Task: estimate the optB86b-vdW result for a two-dimensional (2D) nanosheet of V2PtS6.
Answer: work function 5.66 eV

Task: estimate the DFT-r2SCAN result for monoclinic PbLi2O3 (space group C2/c, monoclinic).
Answer: formation enthalpy -1.59 eV atom⁻¹